Computed values

- rhombohedral IGZO in R3m, no. 160, Sr_Ga, ordered model, q = -1: HSE06 (remark: its small supercell probably lowers the symmetry) d_Sr–O (3 nearest O) 2.24 Å, Sr–O bond-stretching force constant (3 nearest O neighbours) 8.7 eV/Å², 4th shortest Sr–O interatomic distance 2.29 Å, Sr–O stretching force constant for the 4th nearest O atom 6.5 eV/Å², 5th shortest Sr–O interatomic distance 2.35 Å, Sr–O stretching force constant for the 5th nearest O atom 5.0 eV/Å²